DFT results

We ran SevenNet-0 (machine-learned potential) on Cr_Ni (4-fold site) in Ni3S4 (trinickel tetrasulfide) (#141) (1-in-12 replacement) and found that its substitution energy E_sub is 0.19 eV.
When a LiCNS(0 1 0) slab (#62) (film thickness 7.3 Å) is calculated with r2SCAN, the surface energy is 0.13 J/m2.